{"formula": "rutile TiO2", "sg": "P42/mnm", "xc": "DFT (LDA)", "ΔE vs. anatase [meV per atom]": 10.41}